Calculated properties

[WC] SrS2 (Immm): computed lowest direct band-gap energy E_dir = 1.335 eV
[B3LYP] Ga4AlP2As3 (R3m): computed lowest direct band-gap energy E_dir = 2.104 eV
[r²SCAN] RaS (Fm-3m): computed lowest direct band-gap energy E_dir = 2.781 eV
[PBEsol+D3] CdSe (I4/m): computed lowest direct band-gap energy E_dir = 0.891 eV; vs measured: CdSe (α, P63mc): band gap = 1.74 eV (298 K)
[r²SCAN+SOC] BaHfS3 (R-3c): computed lowest direct band-gap energy E_dir = 1.426 eV
[HSE06] BiGaF6 (R-3): computed lowest direct band-gap energy E_dir = 6.673 eV
[evGW@r²SCAN] GaB2P3 (P3m1): computed lowest direct band-gap energy E_dir = 2.289 eV
[evGW@r²SCAN] K4NiSb2S8 (P-1): computed lowest direct band-gap energy E_dir = 3.640 eV